V_O defect in the vicinity of the polar-face 4H-SiC/nitrided SiO2 interface, 0.9 Å into the amorphous SiO2 from interface 1, the Si face, (0001), of 4H-SiC against nitrided SiO2 by DFT-r2SCAN (remark: one site in one model; one charge is only metastable; the same calculation in HSE06 missed its lab check) -> position of the +2/0 charge transition level relative to the valence-band maximum of 4H-SiC -0.13 eV, position of the +1/0 charge transition level relative to the valence-band maximum of 4H-SiC -0.26 eV
threefold-coordinated C atom with one dangling bond and three Si neighbours, near the interface between Al2O3 and 4H-SiC(0001), 1.1 Å into the 4H-SiC from interface 2, the C face, (000-1), of 4H-SiC against Al2O3 by DFT-r2SCAN (remark: one site in one model; the same calculation in HSE06 failed its lab check) -> position of the 0/-1 charge transition level relative to the valence-band maximum of 4H-SiC 0.94 eV